excess boron atom in a-Ta2N, in one cell, at the highest saddle of the easiest endless path, with nearby atoms N 2.13, Ta 2.15, Ta 2.19, Ta 2.26, Ta 2.31, Ta 2.63 Å away by r2SCAN (remark: a learned potential made the glass) -> imaginary vibrational frequency of B in the fixed host (lowest of three modes) 234 cm⁻¹, vibrational frequency of B in the fixed host (middle of three modes) 598 cm⁻¹, vibrational frequency of B in the fixed host (highest of three modes) 739 cm⁻¹
reaction Ni(CH2CHCH2)2(g) + SiH3N(CH3)2(g) → NiSi(s) + 2 CH3CHCH2(g) + HN(CH3)2(g) by CCSD(T) with measured sublimation enthalpies and rev-vdW-DF2's formation energy of the solid -> reaction enthalpy at 298 K -2.35 eV
cubic Ta (space group Im-3m), substitutional Ti on the Ta site at the 1/2⟨111⟩ edge dislocation, Burgers vector 1/2⟨111⟩, line along ⟨112⟩, glide plane (110), one defect per 8.0 Å of line by PBEsol -> distance from Ti to its nearest atom (in the bulk) 2.84 Å, Löwdin charge of Ti (in the bulk) 0.39 e
TiN(001)/a-Ta2O5/TiN(001) stack, model's 22 O atoms bonded to two Ta and one Ti in the amorphous Ta2O5 in a stack by PBEsol on r2SCAN geometries (remark: atoms' shifts narrowly missed their lab check; one small model of the interface; the shift's zero is unsure by a few tenths of an eV) -> mean initial-state O 1s binding-energy shift (relative to the mean line 3 to 5.5 Å from the metal in the amorphous Ta2O5) 0.24 eV, lowest initial-state O 1s binding-energy shift (relative to the mean line 3 to 5.5 Å from the metal in the amorphous Ta2O5) -0.16 eV, highest initial-state O 1s binding-energy shift (relative to the mean line 3 to 5.5 Å from the metal in the amorphous Ta2O5) 0.78 eV
a-C:H with 36 at.% H (modeled as C96H54), one Ne atom, at one cell's bottleneck, in a ring of 27 C atoms, centred 1.46 Å from the nearest atom of the undisturbed glass, closest contact Ne to H 1.97 Å by r2SCAN on r2SCAN+rVV10 geometries (remark: not checked against measurements; the glass is a bond-switching model) -> barrier to permeation (highest point of the easiest path through the glass, relative to the free gas) 0.89 eV, barrier to diffusion (highest point of the easiest path through the glass, relative to the lowest site) 0.85 eV
scission of surface-bound Al(C2H5)F into surface-bound AlF and C2H5 on the Al/Rh termination of RhAl(110) by harmonic transition-state theory on optB88-vdW//rev-vdW-DF2 (remark: the same calculation in rev-vdW-DF2 missed its lab check on barriers) -> log10 of the forward rate constant in s⁻¹ (200 °C) 5.6, log10 of the forward rate constant in s⁻¹ (300 °C) 6.8, log10 of the forward rate constant in s⁻¹ (400 °C) 7.7, log10 of the backward rate constant in s⁻¹ (300 °C, per site at unit coverages) 8.7
3C-SiC (space group F-43m), Ir on Si's site, in its lowest form at each charge by HSE06 (remark: not checked against measurements) -> change in formation energy at a hydrostatic volume change of -1.5% (charge 0) 129 meV, change in formation energy at a hydrostatic volume change of +1.5% (charge 0) -123 meV, change in formation energy at -2% biaxial strain in the (001) plane in the most favourable orientation (charge 0) 107 meV, change in formation energy at +2% biaxial strain in the (001) plane in the most favourable orientation (charge 0) -276 meV, change in formation energy at -1% strain under uniaxial stress along [110] in the most favourable orientation (charge 0) 28 meV, change in formation energy at +1% strain under uniaxial stress along [110] in the most favourable orientation (charge 0) -84 meV
zinc and tantalum co-doped zinc blende AlN, 16.7 at.% Zn and 8.33 at.% Ta on the cation sublattice, stress-free, one quasi-random Al36Zn8Ta4N48 cell by r2SCAN+rVV10 (remark: not checked against measurements) -> lattice constant a 4.442 Å
EtSH adsorbed on dried amorphous SiO2, with strained, exposed Si and 1.4 free OH per nm², coverage 0.69 per nm², reacted: split into C2H5S (on Si) and H (on O), 1 S-H bond opened by RPBE-D3//r2SCAN+rVV10 (remark: the same calculation in r2SCAN+rVV10 missed its lab check; one small patch, and a learned potential made the glass; the surface is metastable, as it has a lower form; other products may be lower) -> reactive adsorption energy from the gas (negative if exothermic) -1.08 eV
hydroxylated α-Al2O3(0001), with 15.3 bridging OH per nm², after adsorbing 5.8 HCl per nm², reaction HCl(g) → HCl(surface, split or whole), 1.37 nm² cell by (RPA+rSE)@PBEsol//r2SCAN+rVV10 (remark: not checked against measurements) -> mean reaction energy (from zero up to this coverage) -0.54 eV
amorphous InGaZnO4 quenched at 3 K/ps, In atom (bonded to 6 O; 3.43 Å from the defect) at an O vacancy (charge +2; the missing O was bonded to 1 In, 1 Ga and 2 Zn; nearest metals Zn at 2.1 Å, Zn at 2.2 Å, Ga at 2.2 Å, In at 2.3 Å and Ga at 2.9 Å) by LAK on r2SCAN geometries (remark: such values missed their lab check, which had only other elements; a learned potential made the glass) -> quadrupole coupling C_Q of ¹¹⁵In -149 MHz
amorphous silicon oxycarbide with 9% C and no H (modelled as Si42C10O64), one CO2 molecule, at one cell's lowest site, centred 2.9 Å from the nearest atom of the undisturbed glass, closest contact C to O 2.90 Å by PBE0-D3(BJ) on r2SCAN+rVV10 geometries (remark: not checked against measurements; the glass is a bond-switching model; for the intact gas, which may also react with the glass) -> solution energy (from the free gas, negative if bound) -0.50 eV
wurtzite GaN with Lu on 33.3% of the cation sites, (0001) film at -2% biaxial strain, one quasi-random Ga32Lu16N48 cell by r2SCAN+rVV10 -> mean Born effective charge of Ga (perpendicular to c) 2.69 e, mean Born effective charge of Ga (along c) 2.80 e, mean Born effective charge of Lu (perpendicular to c) 2.87 e, mean Born effective charge of Lu (along c) 3.07 e, mean Born effective charge of N (perpendicular to c) -2.75 e, mean Born effective charge of N (along c) -2.89 e
cubic NiAl intermetallic (space group Pm-3m), in compression along [100], other stresses relaxed by r2SCAN (remark: past the first instability in r2SCAN) -> stiffness of the softest long-wavelength acoustic wave (at 12% compressive strain) 4.7 GPa, stiffness of the softest long-wavelength acoustic wave (at 20% compressive strain) -24.4 GPa, stiffness of the softest long-wavelength acoustic wave (at 30% compressive strain) -137.7 GPa
ferroelectric t-BaTiO3(001) (P4mm) between (001)-oriented chromium plates with no voltage across them, 17 cation planes thick, ending in BaO, bcc Cr strained to fit the film, abrupt single-domain model, polarity named as it started by r2SCAN+rVV10 (remark: not checked against measurements; the film lost most of its polarization as it relaxed) -> out-of-plane strain in the film's middle (relative to the bulk at the same in-plane lattice) -0.8 %
clean (110) surface of tungsten, reaction Hf(OtBu)4 → C16H35HfO4* + H* (by C-H scission; Hf(OtBu)4 = tetrakis(tert-butoxo)hafnium) at a full inhibitor layer of acetylacetone (enol) (bound by Hacac → C5H7O2* + ½ H2; 2.7 per nm²), 1.48 nm² cell, gas at 10 Pa by transition-state theory on r2SCAN+rVV10 (remark: not checked against measurements; assumes that the H is carried off; with estimated vibrations) -> log10 of the net rate per site in s⁻¹, ignoring competing reactions (150 °C) -27.4, log10 of the net rate per site in s⁻¹, ignoring competing reactions (250 °C) -23.6, log10 of the net rate per site in s⁻¹, ignoring competing reactions (350 °C) -21.0
cubic nickel silicide (Ni3Si) (space group Pm-3m), native Si interstitial by RPBE (remark: the same calculation in r2SCAN missed its lab check on diffusion in compounds; its lowest form is Si on Ni's site plus Ni interstitial; uses lower magnetic states in which it wasn't relaxed) -> migration barrier 0.27 eV, activation energy of diffusion, formation plus migration (stoichiometric crystal at 300 °C) 3.85 eV, saddle-point energy relative to the unreconstructed defect 0.14 eV
hexagonal gallium nitride (GaN) (space group P6_3mc), (11-20) slab, wurtzite structure, 19.1 Å slab, relaxed in the 1×1 cell, cut between atomic planes 1.59 Å apart, with Ga and N outermost on both sides, for the N atom 1.59 Å below the outermost atom by r2SCAN -> outward displacement from the bulk site 0.01 Å, lateral displacement from the bulk site 0.01 Å, Bader charge -1.61 e, shortest N-Ga distance 1.929 Å
the gas-phase dissociative ionization e⁻ + HfEt → Hf⁺ + C2H5 + 2 e⁻ by CCSD(T)//ωB97X-D3(BJ) (remark: not checked against measurements; an atom's spin-orbit lowering may be too small) -> thermochemical threshold energy at 0 K 9.18 eV
OH adsorbed on fluorinated monoclinic HfO2(001) with 7.6 bridging F per nm², coverage 0.95 per nm², intact by RPBE-D3//r2SCAN+rVV10 (remark: not checked against measurements; one of several forms of this termination; the surface is metastable, as it has a lower form) -> adsorption energy (negative if bound) -1.20 eV
conversion of cyclo[C(CH2CH3)(SiCl)CHCHCHCH](ads) to EtCp(ads) and SiCl(ads) on δ-Ni2Si(100) terminated by nickel (cell setting b < a < c) by harmonic transition-state theory on RPBE//rev-vdW-DF2 (remark: a lower path, on which other bonds change too, may exist) -> log10 of the forward rate constant in s⁻¹ (200 °C) 3.4, log10 of the forward rate constant in s⁻¹ (300 °C) 5.1, log10 of the forward rate constant in s⁻¹ (400 °C) 6.3, log10 of the backward rate constant in s⁻¹ (300 °C, per site at unit coverages) -0.6
Ce-substituted anatase TiO2 (4 Ce on Ti sites per 8 formula units), one quasi-random cell, stress-free, space group P21, the ideal anatase cell's axes a ≤ b, single domain at 0 K and fixed strain by r2SCAN+rVV10 with PBEsol's Born charges and ε∞ (remark: this method missed its lab check; the anatase cell is probably only metastable; the anatase cell is partly reconstructed; functionals disagree on how polar it is) -> mean static permittivity 26.2, static permittivity along a 24.7, static permittivity along b 24.7, static permittivity along c 29.1
clean (111) surface of copper, reaction Ru(dmbd)(CO)3 → Ru(dmbd)(CO)2* + CO* (Ru(dmbd)(CO)3 = tricarbonyl(2,3-dimethylbutadiene)ruthenium) at a full inhibitor layer of acetylacetone (enol) (bound by Hacac → C5H7O2* + ½ H2; 2.7 per nm²), less one molecule per cell,, 1.48 nm² cell by rev-vdW-DF2//r2SCAN+rVV10 (remark: not checked against measurements; from a constrained structure, not a true saddle; the inhibitors move aside, over an unknown barrier) -> transition-state energy (relative to the separated reactants) -0.30 eV, activation barrier (from the adsorbed state) 0.51 eV
zinc-blende SiGe (space group F-43m), Y at the Si position, an ordered alloy, net spin 1 μB at charge 0 and 0 μB at charge -1 by DD-r2SCAN (remark: such barriers missed their lab check, and real ones can be far lower) -> Marcus capture barrier (hole capture at charge -1) 0.09 eV
orthorhombic NbIr intermetallic (space group Pmma), r2SCAN structure, axes b < c < a by HSE06 + Boltzmann transport with a constant mean free path (remark: the same calculation in r2SCAN missed its lab check) -> ordinary weak-field Hall coefficient at 295 K (negative if electron-like) (field along a) -0.015 ×10⁻¹⁰ m³/C, ordinary weak-field Hall coefficient at 295 K (negative if electron-like) (field along b) 1.29 ×10⁻¹⁰ m³/C, ordinary weak-field Hall coefficient at 295 K (negative if electron-like) (field along c) 1.03 ×10⁻¹⁰ m³/C, ordinary weak-field Hall coefficient at 295 K (negative if electron-like) (averaged over directions) 0.771 ×10⁻¹⁰ m³/C
pseudomorphic V on Pt(111) by PBEsol (remark: the same calculation in r2SCAN+rVV10 missed its lab check on wetting; the program warned about an electronic state) -> binding energy per atom of the first monolayer against free atoms (positive if bound) 5.96 eV
amorphous Si2N2O with 1.7 NH2, 3.4 OH and 3.4 NH per nm², etch step (*NH)2(*O)SiF + HF(g) → (*NH)(*O)SiF2 + *NH2 (HF breaking the Si-N back bond, with a neighbouring group of the surface as the proton's relay), at a site where one Si atom starts bonded to F at 1.59, O at 1.64, N at 1.69, N at 1.71 Å, 1.18 nm² cell by r2SCAN+rVV10 (remark: its edge-sharing tetrahedra may be unusually reactive; one patch of a glass that a learned potential made; one site of one small amorphous model; the surface is metastable, as it has a lower form) -> length of the new Si-F bond in the product 1.58 Å, length of the new N-H bond in the product (shorter of two) 1.01 Å, length of the new N-H bond in the product (longer of two) 1.01 Å
aqueous hydrolysis of the germanium model compound Ge(GeH3)2(OH)-GeH3 at the Ge-Ge bond, 3 further explicit waters, in pure water, direct path with no adduct by ωB97M-V/C-PCM//B3LYP-D4 (remark: this method missed its lab check) -> Gibbs energy of the reactant complex relative to the separated reactants (25 °C) 18.3 kJ/mol, Gibbs energy of the intermediate relative to the separated reactants (with the bond broken and a new group on the center, 25 °C) 138.6 kJ/mol, Gibbs energy of the product complex relative to the separated reactants (25 °C) 22.5 kJ/mol
borophosphosilicate glass with a 3:2:14 molar ratio of boron to phosphorus to silicon (model composition Si28B6P4O75), reaction Si-O + NH3 → Si-NH2 + H-O of one molecule with one Si-O bond, at one 1.66 Å bond picked for a low transition state, with the attacked Si bonded to 4 O, and the leaving O to 1 P and 1 Si at an angle of 123° to the bond by PBE0-D3(BJ) on r2SCAN+rVV10 geometries (remark: not checked against measurements; the glass is a bond-switching model; other bonds change too; includes a lasting rearrangement of the glass) -> energy of the molecule beside the bond before it reacts (relative to the free gas and the empty glass) -0.62 eV
β-phase Si3N4 (0001) surface functionalized with NH2 at 6.0 groups/nm² and NH at 6.0 groups/nm², etch step (*N)2(*NH)SiF + HF(g) → (*N)2SiF2···*NH2 (HF adding across the Si-N back bond (to *NH); biaxially strained by -2%), 1.44 nm² cell by transition-state theory on HSE06-D3(BJ)//r2SCAN+rVV10 (remark: r2SCAN+rVV10 missed its lab check on barriers; a lower path may exist) -> log10 of the rate of crossing the barrier in s⁻¹ (from the gas at 1 Torr, per free site, 25 °C) -13.2, log10 of the rate of crossing the barrier in s⁻¹ (from the gas at 1 Torr, per free site, 250 °C) -6.5, log10 of the rate of crossing the barrier in s⁻¹ (from the gas at 1 Torr, per free site, 600 °C) -3.0, log10 of the rate constant of crossing the barrier in s⁻¹ (from the adsorbed state, 25 °C) -10.7, log10 of the rate constant of crossing the barrier in s⁻¹ (from the adsorbed state, 250 °C) -1.1, log10 of the rate constant of crossing the barrier in s⁻¹ (from the adsorbed state, 600 °C) 3.9
tetragonal (P42/nmc) HfO2 with Y on 12.5% of the cation sites and compensating vacancies on 3.12% of the O sites, stress-free, one quasi-random Hf28Y4O62 cell by r2SCAN+rVV10 (remark: the tetragonal cell is distorted, and is tetragonal only on average) -> mean Bader charge of Y 2.27 e, mean Bader charge of Hf 2.73 e, mean Bader charge of O -1.38 e
SnCl4 on Si(100)-(2×1) where every dimer carries one OH on one atom and one H on the other, the OH always on the same side of the row, coverage 0.85 per nm², reacted: split into SnCl3 (on Si) and Cl (on Si), 1 Sn-Cl bond opened by r2SCAN+rVV10 (remark: not checked against measurements; other products may be lower) -> reactive adsorption energy from the gas (negative if exothermic) -1.48 eV